Simulation summary

- c-In<sub>2</sub>O<sub>3</sub>, scandium substituting for indium, charge 0, on the In site with 6 O at 2.13 to 2.23 Å, atom: In with 6 O at 2.13 to 2.24 Å, 3.4 Å from the defect: r²SCAN ground-state Bader charge of In 1.93 e, Δq<sub>Bader</sub>(In) relative to the pristine bulk 0.00 e